Simulation summary

| crystal | case | method | remark | depth coordinate of the projectile at time 5.7 fs [angstrom] | depth coordinate of the projectile at time 6.6 fs [angstrom] | depth coordinate of the projectile at time 7.6 fs [angstrom] | depth coordinate of the projectile at time 8.5 fs [angstrom] | depth coordinate of the projectile at time 9.4 fs [angstrom] |
|---|---|---|---|---|---|---|---|---|
| pristine monoclinic HfO₂(1̄11) | one impact of a neutral 25 eV H atom, incident along the normal, aimed at a point 0.1 Å from the highest Hf atom, on a line that passes 1.69 Å from O at the top and 0.10 Å from Hf 0.9 Å below the top, slab at 0 K, depths below the host's highest atom, negative above it | r²SCAN molecular dynamics | one trajectory, not a mean | -0.20 | -0.81 | -1.40 | -2.00 | -2.60 |